Crystal & Space group & Case & Method & Remark & Result \\
\hline
Zr$_3$Ti$_3$Ge$_2$Si & P$\bar{6}$2m, no. 189 & (10$\bar{1}$0)-oriented surface, 18.2 Å thin film & HISS & - & density of states within about 0.2 eV of the Fermi level 0.459 states/eV per atom \\
CoPt8 & I4/mmm & - & PBEsol+DMFT & - & largest lasting moment of a d shell in the paramagnet 1.765 μB; largest instantaneous moment of a d shell 1.989 μB \\
PtCu3 & P63/mmc & (0001) surface, 8.4 Å film & BLYP & - & work function 4.75 eV \\
MnHgTe2 & R-3m & In substituting for Hg, 1 in 7 & LDA & - & density of states within about 0.4 eV of the Fermi level 0.436 states/eV per atom; spin polarisation near the Fermi level 20.99 %; net spin moment of the cell 23.51 μB; largest spin moment on one atom 3.742 μB \\
Cu$_2$MgZnP$_4$O$_{14}$ & C2, no. 5 & - & HSE & - & mean distance from Zn to its 4 nearest neighbours 2.033 Å; mean distance from Mg to its 4 nearest neighbours 1.997 Å \\
Ge$_6$SSe$_4$Te & P3m1, no. 156 & neutral selenium antisite on the germanium site ($\mathrm{Se_{Ge}}$) (site 6 of 6), vs. pure elements, 48 atoms/cell & HSE & doubtful: it includes the strain energy of another functional's geometry & defect formation energy 2.16 eV \\
SnPtO4 & I41md & S substituting for O (next to 1 Pt and 2 Sn), 1 in 16 & GW (G0W0 from r²SCAN) & - & theoretical widest gap near the Fermi level 2.009 eV; theoretical gap between filled and empty levels 2.009 eV \\
In5P2Sb3 & Cm & neutral P vacancy (site 1 of 2), 40-atom cell, from the pure elements & HSE & doubtful: it includes the strain energy of another functional's geometry & defect formation energy 2.40 eV \\
Ba$_2$SnTe$_3$ & C2/c, no. 15 & (001)-oriented surface, 18.1 Å thin film & r²SCAN & - & surface energy 0.30 J/m2 \\
TiPdZn$_2$ & F$\bar{4}$3m, no. 216 & (110)-oriented surface, 4.3 Å thin film & r²SCAN+SOC & - & surface energy 1.55 J/m2 \\
Pt$_5$Pd & P4/mmm, no. 123 & - & MACE-MPA-0 (machine-learned potential) & - & volume 15.6 Å³/atom \\
AuGa$_5$Te$_8$ & P$\bar{4}$2m, no. 111 & - & HSE & - & theoretical widest gap near the Fermi level 0.925 eV; theoretical gap between filled and empty levels 0.925 eV \\
Ca$_3$Pd$_9$B$_2$Ge & P$\bar{3}$m1, no. 164 & sulfur substitutional on boron ($\mathrm{S_{B}}$), substituted fraction x = 1/4 & PBEsol+DMFT & - & largest lasting moment of a d shell in the paramagnet 0.025 μB; largest instantaneous moment of a d shell 0.671 μB \\
WMoRu$_4$Ir$_2$ & Amm2, no. 38 & neutral molybdenum vacancy ($\mathrm{V_{Mo}}$), vs. pure elements, 32 atoms/cell & MACE-MPA-0 (machine-learned potential) & - & defect formation energy 3.29 eV \\
Ga8Sn & I4/mmm & (101) surface, 8.0 Å film & HSE & doubtful: it includes the strain energy of another functional's geometry & surface energy 0.38 J/m2 \\
YInO$_3$ & P6$_3$cm, no. 185 & lithium substitutional on indium ($\mathrm{Li_{In}}$), substituted fraction x = 1/6 & GGA-PBEsol & - & net spin moment of the cell 2 μB; largest spin moment on one atom 0.364 μB \\